Si–N bond-breaking reaction between HF and Si(OH)2F-NHSiH3 (silicon nitride in the cluster approximation) under aqueous conditions, explicit solvation by 3 further H2O, 1 mol dm⁻³ etchant, by an associative mechanism / LC-ωPBE-D3(BJ)/SMD//B3LYP-D4 (remark: this method missed its lab check) / Gibbs energy of the reactant complex relative to the separated reactants (25 °C) 17.5 kJ/mol / Gibbs energy of the first transition state relative to the separated reactants (Si-F forms and 2 H transfers, 25 °C) 41.7 kJ/mol / Gibbs energy of the first intermediate relative to the separated reactants (adduct, 25 °C) 21.7 kJ/mol / Gibbs energy of the second transition state relative to the separated reactants (H transfer, 25 °C) 21.4 kJ/mol / Gibbs energy of the second intermediate relative to the separated reactants (adduct, 25 °C) -14.3 kJ/mol / Gibbs energy of the third transition state relative to the separated reactants (Si-N breaks, 25 °C) 0.8 kJ/mol
Si–N bond-breaking reaction between HF and Si(NHSiH3)2F-NHSiH3 (silicon nitride in the cluster approximation) under aqueous conditions, explicit solvation by 3 further H2O, 1 mol dm⁻³ etchant, by an associative mechanism / DLPNO-CCSD(T)/CBS//B3LYP-D4 plus ωB97M-V/SMD solvation (remark: this method missed its lab check) / Gibbs energy of the reactant complex relative to the separated reactants (25 °C) 34.0 kJ/mol / Gibbs energy of the first transition state relative to the separated reactants (Si-F forms and 2 H transfers, 25 °C) 57.2 kJ/mol / Gibbs energy of the first intermediate relative to the separated reactants (adduct, 25 °C) 40.0 kJ/mol / Gibbs energy of the second intermediate relative to the separated reactants (adduct, 25 °C) -6.2 kJ/mol / Gibbs energy of the third transition state relative to the separated reactants (Si-N breaks, 25 °C) 3.5 kJ/mol / Gibbs energy of the product complex relative to the separated reactants (25 °C) -22.9 kJ/mol
the aqueous oxidation of the Si-Si bond of SiH(OH)-Si on an edge of a ten-atom cage cut from silicon and capped with H, as on a (100) face (a cluster model of silicon) by H2O2, 3 further explicit waters, etchant at 1 mol/L, multistep oxidation / PBE0-D3(BJ)/SMD//B3LYP-D4 (remark: this method missed its lab check) / Gibbs energy of the reactant complex relative to the separated reactants (25 °C) 18.1 kJ/mol / Gibbs energy of the first intermediate relative to the separated reactants (adduct, 25 °C) 70.8 kJ/mol / Gibbs energy of the second transition state relative to the separated reactants (H transfer, 25 °C) 75.8 kJ/mol / Gibbs energy of the second intermediate relative to the separated reactants (adduct, 25 °C) 68.6 kJ/mol / Gibbs energy of the third transition state relative to the separated reactants (Si-O forms, Si-Si breaks, O-O breaks and 3 H transfers, 25 °C) 74.3 kJ/mol / Gibbs energy of the product complex relative to the separated reactants (25 °C) -465.0 kJ/mol
rupture of the silicon–oxygen bond of the low-k organosilicate model compound Si(CH3)2(OH)-OSiH3 by H3PO4 in an aqueous medium, direct reaction in 1 M etchant without forming an adduct, 3 extra explicit solvent waters / PBE0-D3(BJ)/SMD//B3LYP-D4 (remark: this method missed its lab check) / Gibbs energy of the reactant complex relative to the separated reactants (25 °C) 12.5 kJ/mol / Gibbs energy of the transition state relative to the separated reactants (Si-O forms, Si-O breaks and 2 H transfers, 25 °C) 93.4 kJ/mol / Gibbs energy of the product complex relative to the separated reactants (25 °C) 10.7 kJ/mol
wet-etch step in which aqueous H2O2 breaks the Al-O bond of the Al2O3 cluster model AlF2(H2O)-OAl(OH)2(H2O) while keeping its own O-O bond, 1 M etchant, 3 more waters treated explicitly, bond from the metal to the incoming group forms first / r²SCAN-D4/SMD//B3LYP-D4 (remark: this method missed its lab check; includes the metal's uptake of water; the metal may hold too few waters; forms with a further bridge, which can be much lower, were left out) / Gibbs energy of the reactant complex relative to the separated reactants (25 °C) -25.0 kJ/mol / Gibbs energy of the first transition state relative to the separated reactants (Al-O forms, 25 °C) -12.3 kJ/mol / Gibbs energy of the first intermediate relative to the separated reactants (with the bond whole and a new group other than water on the metal, 25 °C) -19.6 kJ/mol / Gibbs energy of the second transition state relative to the separated reactants (2 H transfers, 25 °C) -11.3 kJ/mol / Gibbs energy of the second intermediate relative to the separated reactants (with the bond whole and a new group other than water on the metal, 25 °C) -8.6 kJ/mol / Gibbs energy of the third transition state relative to the separated reactants (Al-O breaks, 25 °C) 24.7 kJ/mol
the aqueous cleavage of the Si-Si bond of SiF-Si across the dimer of a nine-atom cage cut from Si(100) and capped with H (a cluster model of silicon) by OH⁻, 3 further explicit waters, etchant at 1 mol/L, associative path / LC-ωPBE-D3(BJ)/SMD//B3LYP-D4 (remark: this method missed its lab check) / Gibbs energy of the reactant complex relative to the separated reactants (25 °C) 35.0 kJ/mol / Gibbs energy of the first transition state relative to the separated reactants (Si-O forms and H transfer, 25 °C) 42.5 kJ/mol / Gibbs energy of the first intermediate relative to the separated reactants (adduct, 25 °C) -20.2 kJ/mol / Gibbs energy of the second transition state relative to the separated reactants (Si-Si breaks, 25 °C) -0.1 kJ/mol / Gibbs energy of the second intermediate relative to the separated reactants (with the bond broken and a new group on the center, 25 °C) -7.0 kJ/mol / Gibbs energy of the third transition state relative to the separated reactants (H transfer, 25 °C) -4.3 kJ/mol
aqueous-phase reaction of HF2⁻ with SiHF2-SiH3 (Si cluster model) that breaks the Si-Si bond, explicit solvation by 3 further H2O, 1 mol dm⁻³ etchant, by an associative mechanism / ωB97M-V/SMD//B3LYP-D4 (remark: this method missed its lab check) / Gibbs energy of the reactant complex relative to the separated reactants (25 °C) 11.8 kJ/mol / Gibbs energy of the first transition state relative to the separated reactants (Si-F forms, 25 °C) 12.2 kJ/mol / Gibbs energy of the first intermediate relative to the separated reactants (adduct, 25 °C) -8.2 kJ/mol / Gibbs energy of the second transition state relative to the separated reactants (Si-F forms and H transfer, 25 °C) 22.8 kJ/mol / Gibbs energy of the second intermediate relative to the separated reactants (adduct, 25 °C) 20.4 kJ/mol / Gibbs energy of the third transition state relative to the separated reactants (Si-Si breaks, 25 °C) 54.0 kJ/mol
the aqueous cleavage of the Si-C bond of SiF3-CH3 (a cluster model of a low-k organosilicate) by OH⁻, no further explicit waters, etchant at 1 mol/L, associative path / DLPNO-CCSD(T)/CBS//B3LYP-D4 plus ωB97M-V/SMD solvation (remark: this method missed its lab check; with so few waters the separated reactants lie too high, so the etchant seems too reactive) / Gibbs energy of the reactant complex relative to the separated reactants (25 °C) 19.0 kJ/mol / Gibbs energy of the first transition state relative to the separated reactants (Si-O forms, 25 °C) 27.1 kJ/mol / Gibbs energy of the intermediate relative to the separated reactants (adduct, 25 °C) -96.4 kJ/mol / Gibbs energy of the second transition state relative to the separated reactants (Si-C breaks and H transfer, 25 °C) 57.1 kJ/mol / Gibbs energy of the product complex relative to the separated reactants (25 °C) -162.7 kJ/mol
aqueous oxidation of the Si-Si bond of Si(GeH3)(SiH3)(OH)-SiH3 (a cluster model of SiGe) by peracetic acid, stepwise oxidative pathway, 1 M etchant, 3 added explicit waters / PBE0-D3(BJ)/SMD//B3LYP-D4 (remark: this method missed its lab check) / Gibbs energy of the reactant complex relative to the separated reactants (25 °C) 19.1 kJ/mol / Gibbs energy of the first transition state relative to the separated reactants (Si-O forms and 2 H transfers, 25 °C) 76.3 kJ/mol / Gibbs energy of the first intermediate relative to the separated reactants (adduct, 25 °C) 71.0 kJ/mol / Gibbs energy of the second transition state relative to the separated reactants (H transfer, 25 °C) 74.8 kJ/mol / Gibbs energy of the second intermediate relative to the separated reactants (adduct, 25 °C) 74.9 kJ/mol / Gibbs energy of the third transition state relative to the separated reactants (Si-O forms, Si-Si breaks, O-O breaks and 3 H transfers, 25 °C) 82.7 kJ/mol
cleavage of the Si–O bond by aqueous HF2⁻ in the Si(OSiH3)(OH)2-OH cluster model of SiO2, explicit solvation by 3 further H2O, 1 mol dm⁻³ etchant, by an associative mechanism / PBE0-D3(BJ)/SMD//B3LYP-D4 (remark: this method missed its lab check) / Gibbs energy of the reactant complex relative to the separated reactants (25 °C) 1.1 kJ/mol / Gibbs energy of the first transition state relative to the separated reactants (Si-F forms and H transfer, 25 °C) 49.2 kJ/mol / Gibbs energy of the first intermediate relative to the separated reactants (adduct, 25 °C) 32.3 kJ/mol / Gibbs energy of the second transition state relative to the separated reactants (2 H transfers, 25 °C) 38.5 kJ/mol / Gibbs energy of the second intermediate relative to the separated reactants (adduct, 25 °C) 30.1 kJ/mol / Gibbs energy of the third transition state relative to the separated reactants (Si-O breaks, 25 °C) 34.5 kJ/mol
Si–N bond-breaking reaction between HF and Si(NH2)3-N(SiH3)2 (silicon nitride in the cluster approximation) under aqueous conditions, explicit solvation by 3 further H2O, 1 mol dm⁻³ etchant, by an associative mechanism / LC-ωPBE-D3(BJ)/SMD//B3LYP-D4 (remark: this method missed its lab check) / Gibbs energy of the reactant complex relative to the separated reactants (25 °C) 2.3 kJ/mol / Gibbs energy of the first transition state relative to the separated reactants (Si-F forms, 25 °C) 12.2 kJ/mol / Gibbs energy of the first intermediate relative to the separated reactants (adduct, 25 °C) -36.9 kJ/mol / Gibbs energy of the second transition state relative to the separated reactants (2 H transfers, 25 °C) 0.6 kJ/mol / Gibbs energy of the second intermediate relative to the separated reactants (adduct, 25 °C) -5.2 kJ/mol / Gibbs energy of the third transition state relative to the separated reactants (Si-O forms, 25 °C) 21.0 kJ/mol
aqueous acid attack by H3O⁺ on cluster-modeled ZrO2 (Zr(OH)3-OZr(OH)3) with hydrolytic Zr-O bond rupture, with 3 extra water molecules treated explicitly, 1 mol L⁻¹ etchant, via hydrolysis / LC-ωPBE-D3(BJ)/SMD//B3LYP-D4 (remark: this method missed its lab check; includes the metal's uptake of water; the metal may hold too few waters; forms with a further bridge, which can be much lower, were left out) / Gibbs energy of the reactant complex relative to the separated reactants (25 °C) -80.5 kJ/mol / Gibbs energy of the transition state relative to the separated reactants (Zr-O breaks, 25 °C) -23.0 kJ/mol / Gibbs energy of the product complex relative to the separated reactants (25 °C) -69.1 kJ/mol
the aqueous cleavage of the Si-N bond of Si(OSiH3)3-NHSiH3 (a cluster model of silicon oxynitride) by HF with H3O⁺, 3 further explicit waters, etchant at 1 mol/L, its parts already together, associative path / ωB97M-V/C-PCM//B3LYP-D4 (remark: this method missed its lab check) / Gibbs energy of the reactant complex relative to the separated reactants (25 °C) 19.7 kJ/mol / Gibbs energy of the first transition state relative to the separated reactants (Si-F forms and 2 H transfers, 25 °C) 32.3 kJ/mol / Gibbs energy of the intermediate relative to the separated reactants (adduct, 25 °C) -1.5 kJ/mol / Gibbs energy of the second transition state relative to the separated reactants (Si-N breaks, 25 °C) 10.2 kJ/mol / Gibbs energy of the product complex relative to the separated reactants (25 °C) -50.4 kJ/mol
aqueous Hf-O scission with HCl as the etching species (Hf(OH)3-OHf(OH)3 cluster for HfO2), via initial addition of the incoming ligand to the metal, 1 M etchant as a preformed complex, 3 added explicit waters / LC-ωPBE-D3(BJ)/SMD//B3LYP-D4 (remark: this method missed its lab check; includes the metal's uptake of water; the metal may hold too few waters; forms with a further bridge, which can be much lower, were left out) / Gibbs energy of the reactant complex relative to the separated reactants (25 °C) -113.2 kJ/mol / Gibbs energy of the first transition state relative to the separated reactants (Hf-Cl forms, 25 °C) -99.6 kJ/mol / Gibbs energy of the intermediate relative to the separated reactants (with the bond whole and a new group other than water on the metal, 25 °C) -143.6 kJ/mol / Gibbs energy of the second transition state relative to the separated reactants (Hf-O breaks, 25 °C) -86.5 kJ/mol / Gibbs energy of the product complex relative to the separated reactants (25 °C) -97.4 kJ/mol
reaction of the HF2⁻ ion with GeH(SiH3)2-H (a cluster model of SiGe) in water that breaks the Ge-H bond, direct reaction in 1 M etchant without forming an adduct, 3 extra explicit solvent waters / r²SCAN-D4/SMD//B3LYP-D4 (remark: this method missed its lab check) / Gibbs energy of the reactant complex relative to the separated reactants (25 °C) 25.2 kJ/mol / Gibbs energy of the transition state relative to the separated reactants (2 Ge-F bonds form, Ge-H breaks and H transfer, 25 °C) 122.7 kJ/mol / Gibbs energy of the product complex relative to the separated reactants (25 °C) 25.3 kJ/mol
aqueous cleavage of the Si-O bond of C8H24O4Si4 (SMILES C[Si]1(C)O[Si](C)(C)O[Si:1](C)(C)[O:2][Si](C)(C)O1, between its mapped atoms) by OH⁻, explicit solvation by 3 further H2O, 1 mol dm⁻³ etchant, by an associative mechanism / ωB97M-V/C-PCM//B3LYP-D4 (remark: this method missed its lab check) / Gibbs energy of the reactant complex relative to the separated reactants (25 °C) 43.3 kJ/mol / Gibbs energy of the first transition state relative to the separated reactants (Si-O forms, 25 °C) 76.1 kJ/mol / Gibbs energy of the intermediate relative to the separated reactants (adduct, 25 °C) 66.8 kJ/mol / Gibbs energy of the second transition state relative to the separated reactants (Si-O breaks, 25 °C) 88.1 kJ/mol / Gibbs energy of the product complex relative to the separated reactants (25 °C) 15.8 kJ/mol
Si–Si bond breaking by F⁻ attack on Si(OH)3-SiH3 in water (cluster model for Si), explicit solvation by 3 further H2O, 1 mol dm⁻³ etchant, by an associative mechanism / ωB97M-V/C-PCM//B3LYP-D4 (remark: this method missed its lab check) / Gibbs energy of the reactant complex relative to the separated reactants (25 °C) 4.3 kJ/mol / Gibbs energy of the first transition state relative to the separated reactants (Si-F forms, 25 °C) 35.3 kJ/mol / Gibbs energy of the first intermediate relative to the separated reactants (adduct, 25 °C) 19.3 kJ/mol / Gibbs energy of the second transition state relative to the separated reactants (Si-Si breaks, 25 °C) 39.3 kJ/mol / Gibbs energy of the second intermediate relative to the separated reactants (with the bond broken and a new group on the center, 25 °C) 8.3 kJ/mol / Gibbs energy of the third transition state relative to the separated reactants (H transfer, 25 °C) 12.8 kJ/mol
Si–O bond cleavage in Si(OSiH3)(OH)2-OSiH3 (SiO2 cluster model) by acetic acid in aqueous solution, explicit solvation by 3 further H2O, 1 mol dm⁻³ etchant, by an associative mechanism / LC-ωPBE-D3(BJ)/SMD//B3LYP-D4 (remark: this method missed its lab check) / Gibbs energy of the reactant complex relative to the separated reactants (25 °C) 17.2 kJ/mol / Gibbs energy of the first transition state relative to the separated reactants (Si-O forms, 25 °C) 78.1 kJ/mol / Gibbs energy of the first intermediate relative to the separated reactants (adduct, 25 °C) 73.1 kJ/mol / Gibbs energy of the second intermediate relative to the separated reactants (adduct, 25 °C) 72.1 kJ/mol / Gibbs energy of the third transition state relative to the separated reactants (Si-O breaks, 25 °C) 82.8 kJ/mol / Gibbs energy of the product complex relative to the separated reactants (25 °C) 50.8 kJ/mol
aqueous cleavage of the Si-N bond of Si(NH2)2(OH)-NHSiH3 (a cluster model of silicon nitride) by water (helped by acetic acid), explicit solvation by 3 further H2O, 1 mol dm⁻³ etchant, by an associative mechanism / ωB97M-V/C-PCM//B3LYP-D4 (remark: this method missed its lab check) / Gibbs energy of the reactant complex relative to the separated reactants (25 °C) 22.4 kJ/mol / Gibbs energy of the first transition state relative to the separated reactants (Si-O forms, 25 °C) 31.2 kJ/mol / Gibbs energy of the first intermediate relative to the separated reactants (adduct, 25 °C) 29.5 kJ/mol / Gibbs energy of the second intermediate relative to the separated reactants (adduct, 25 °C) 8.2 kJ/mol / Gibbs energy of the third transition state relative to the separated reactants (2 H transfers, 25 °C) 18.0 kJ/mol / Gibbs energy of the third intermediate relative to the separated reactants (adduct, 25 °C) -26.5 kJ/mol
the aqueous cleavage of the Si-Si bond of SiH(GeH3)2-SiH3 (a cluster model of SiGe) by water, 3 further explicit waters, in pure water, direct path with no adduct / PBE0-D3(BJ)/SMD//B3LYP-D4 (remark: this method missed its lab check) / Gibbs energy of the reactant complex relative to the separated reactants (25 °C) 19.1 kJ/mol / Gibbs energy of the first transition state relative to the separated reactants (Si-O forms, Si-Si breaks and H transfer, 25 °C) 144.0 kJ/mol / Gibbs energy of the intermediate relative to the separated reactants (with the bond broken and a new group on the center, 25 °C) 127.8 kJ/mol / Gibbs energy of the product complex relative to the separated reactants (25 °C) -19.1 kJ/mol
aqueous cleavage of the Si-O bond of Si(CH3)3-OSi(OH)3 (a cluster model of a silylated oxide or low-k film) by HF, explicit solvation by 3 further H2O, 1 mol dm⁻³ etchant, by an associative mechanism / ωB97M-V/C-PCM//B3LYP-D4 (remark: this method missed its lab check) / Gibbs energy of the reactant complex relative to the separated reactants (25 °C) 21.7 kJ/mol / Gibbs energy of the intermediate relative to the separated reactants (adduct, 25 °C) 130.1 kJ/mol / Gibbs energy of the product complex relative to the separated reactants (25 °C) 19.6 kJ/mol
aqueous cleavage of the Si-N bond of Si(NH2)2-NH in the ring Si(NH2)2NH(SiH2NH)2 (a cluster model of silicon nitride) by F⁻, explicit solvation by 3 further H2O, 1 mol dm⁻³ etchant, by an associative mechanism / r²SCAN-D4/SMD//B3LYP-D4 (remark: this method missed its lab check) / Gibbs energy of the reactant complex relative to the separated reactants (25 °C) 20.4 kJ/mol / Gibbs energy of the first intermediate relative to the separated reactants (adduct, 25 °C) 43.7 kJ/mol / Gibbs energy of the second transition state relative to the separated reactants (H transfer, 25 °C) 61.1 kJ/mol / Gibbs energy of the second intermediate relative to the separated reactants (adduct, 25 °C) 61.8 kJ/mol / Gibbs energy of the third intermediate relative to the separated reactants (adduct, 25 °C) 61.7 kJ/mol / Gibbs energy of the third transition state relative to the separated reactants (Si-N breaks, 25 °C) 69.7 kJ/mol
Ge-H bond scission by HF in Ge(GeH3)2F-H (a Ge model cluster) in water, explicit solvation by 3 further H2O, 1 mol dm⁻³ etchant, by an associative mechanism / ωB97M-V/C-PCM//B3LYP-D4 (remark: this method missed its lab check) / Gibbs energy of the reactant complex relative to the separated reactants (25 °C) 35.9 kJ/mol / Gibbs energy of the intermediate relative to the separated reactants (adduct, 25 °C) 54.1 kJ/mol / Gibbs energy of the second transition state relative to the separated reactants (Ge-H breaks and H transfer, 25 °C) 130.5 kJ/mol / Gibbs energy of the product complex relative to the separated reactants (25 °C) -2.6 kJ/mol
aqueous Ga-P scission with HF as the etching species (Ga(OH)2(H2O)-PH2 cluster for GaP), 1 M etchant, 6 more waters treated explicitly, bond from the metal to the incoming group forms first / ωB97M-V/SMD//B3LYP-D4 (remark: this method missed its lab check; includes the metal's uptake of water; the metal may hold too few waters) / Gibbs energy of the reactant complex relative to the separated reactants (25 °C) -16.8 kJ/mol / Gibbs energy of the first transition state relative to the separated reactants (Ga-F forms, 25 °C) 5.3 kJ/mol / Gibbs energy of the first intermediate relative to the separated reactants (with the bond whole and a new group other than water on the metal, 25 °C) -30.9 kJ/mol / Gibbs energy of the second transition state relative to the separated reactants (2 H transfers, 25 °C) 41.0 kJ/mol / Gibbs energy of the second intermediate relative to the separated reactants (with the bond whole and a new group other than water on the metal, 25 °C) -19.0 kJ/mol / Gibbs energy of the product complex relative to the separated reactants (25 °C) -32.3 kJ/mol